Simulation summary

- W2TeO9 (P4/mmm): DFT (r2SCAN) D_calc 6.504 g/cc, average nearest-neighbor distance ⟨d_NN⟩ 1.892 Å, cell length a 3.791 Å, c lattice constant 11.36 Å, average nearest-neighbor distance at the 6-coordinate Te site 1.890 Å
- Sn₃CaBa₂O₉ (P3̄m1): DFT (r2SCAN) (remark: doubtful) hole effective mass (harmonic mean over directions) 1.047 m_0